Computed values

| crystal | space group | system | theory | result |
|---|---|---|---|---|
| CdMg3Sn2O8 | Imm2 | +1.5% shear strain between [010] and [100] | PET-OMat-S (machine-learned potential) | E(ε) − E(0) 0.349 meV per atom; shear stress 0.575 GPa |
| In2GaAs3 | Imm2, #44 | biaxial ε_∥ = -1%, (001) plane | SevenNet-l3i5 (machine-learned potential) | E(ε) − E(0) 1.322 meV per atom; average in-plane normal stress (+ tensile, − compressive) -0.771 GPa |